Simulation summary

| crystal | symmetry | functional | ΔE<sub>f</sub> [eV/atom] |
|---|---|---|---|
| Hg4Ti2Te3S | P-3m1 | r²SCAN | -0.56 |
| orthorhombic Ac<sub>3</sub>GaN<sub>4</sub> | #62 | r2SCAN+rVV10 | -1.12 |
| Li9Hf27N32 | R-3m | r²SCAN | -1.74 |
| orthorhombic BeO<sub>3</sub>Sr<sub>2</sub> | #64 | r2SCAN+rVV10 | -3.03 |
| hexagonal Ga<sub>2</sub>KMo<sub>6</sub>N<sub>9</sub> | #187 | r²SCAN | -0.37 |
| orthorhombic Al<sub>2</sub>OsPtY<sub>2</sub> | #26 | r²SCAN | -0.86 |
| monoclinic Ag<sub>37</sub>Bi<sub>2</sub> | #12 | r²SCAN | 0.03 |
| tetragonal AcGeSn | #109 | r²SCAN | -0.63 |
| trigonal Mo<sub>2</sub>S<sub>3</sub>Se | #156 | HSE06+D3 | -0.91 |
| La2YTaO5Se2 | Cmcm | r²SCAN | -3.25 |
| monoclinic Gd<sub>2</sub>Ge<sub>2</sub>O<sub>7</sub> | #12 | HSE | -2.65 |
| SnGe | F-43m | r2SCAN+rVV10 | 0.03 |
| monoclinic BaGeO<sub>3</sub> | #4 | r²SCAN | -2.48 |
| PbHgZn5In8Se20 | I-4 | r2SCAN+rVV10 | -0.65 |
| rhombohedral Ac<sub>2</sub>FN | #166 | r²SCAN | -2.03 |
| monoclinic O<sub>2</sub>SSeZr<sub>2</sub> | #4 | r2SCAN+rVV10 | -2.75 |
| Ag2CuNbTe4 | P-42m | r2SCAN+rVV10 | -0.28 |
| trigonal Al<sub>4</sub>Ge<sub>2</sub>Ni<sub>5</sub> | #164 | r²SCAN | -0.49 |
| CsRb | Pmma | r²SCAN | -0.02 |
| rhombohedral LiSbTe<sub>2</sub> | #166 | r2SCAN+rVV10 | -0.50 |
| orthorhombic AgI<sub>3</sub>Li<sub>2</sub> | #36 | r2SCAN+rVV10 | -0.99 |
| monoclinic BaCs<sub>7</sub>Pd<sub>12</sub>S<sub>16</sub> | #8 | r²SCAN | -0.91 |
| rhombohedral Ba<sub>2</sub>N | #166 | optB86b-vdW | -0.60 |
| orthorhombic C<sub>2</sub>Cr<sub>2</sub>Fe | #63 | r²SCAN | 0.15 |
| vaterite-type BO<sub>3</sub>Y | #15 | r²SCAN | -3.37 |
| trigonal Cd<sub>2</sub>I<sub>3</sub> | #164 | r2SCAN+rVV10 | -0.62 |
| Ni5Ge2Si | I4/mmm | r²SCAN | -0.11 |
| orthorhombic CaMgO<sub>6</sub>Pb<sub>2</sub> | #31 | r²SCAN | -1.79 |
| tetragonal Ag<sub>2</sub>CsTe<sub>2</sub> | #129 | r²SCAN | -0.49 |
| hexagonal Mg<sub>35</sub>P | #187 | r²SCAN | 0.00 |
| trigonal B<sub>4</sub>Hf<sub>3</sub>InPb | #156 | r²SCAN | -0.73 |
| trigonal Co<sub>7</sub>Ni<sub>2</sub> | #162 | r²SCAN | 0.01 |